First-principles data

Formula; Case; Theory; Remark; Result
gallium-doped diamond (Fd-3m, 1.56% of C sites substituted, 2.8×10²¹ cm⁻³); neutral dopants in a periodic supercell, undoped r2SCAN lattice parameters, without SOC; HSE06 on r2SCAN geometries; "not checked against measurements; its carriers are neither clearly free nor bound; the valence band edge is ill-defined"; "doping-induced shift of the lowest level of the split valence band edge (minority spin) -0.958 eV; spectral weight of the lowest-energy component of the split valence band maximum in the minority-spin channel 39 %; ΔE on doping, 2nd-lowest split VBM level (minority spin) 0.910 eV; spectral weight of the second-lowest-energy component of the split valence band maximum in the minority-spin channel 58 %"
an As vacancy near the interface of Al2O3 on cation-terminated In0.5Ga0.5As(001); 7.9 Å into the In0.5Ga0.5As from interface 1, the upper cation-terminated (001) face of In0.5Ga0.5As against Al2O3; TASK; "one site in one model; one charge is only metastable; the same calculation in HSE06 missed its lab check"; -1/-2 CTL relative to the In₀.₅Ga₀.₅As VBM 1.06 eV